formula; symmetry; system; method; remark; result
Zn₆Se₅Te; P31m; (10-10) surface plane, 6.0 Å thick film; PBEsol+D3; -; E_vac − E_VBM 5.82 eV
Sn₂Zr₃HfN₂; P3m1; neutral Zr-on-Hf antisite defect (Zr_Hf), periodic cell with 32 atoms; PBEsol; doubtful; DOS within ~0.4 eV of EF 0.470 states/eV per atom
Al₆Cu₇; R-3m; Co atom occupying a Cu lattice site (Co_Cu) (12-fold site), 1/28 substitution; PET-OMat-S (machine-learned potential); -; substitution energy E_sub -0.30 eV
RbGeSbBr6; P312; -; AM05; -; "calculated largest spacing between adjacent energy levels near the Fermi level 2.592 eV; calculated energy gap between occupied and unoccupied states 2.592 eV"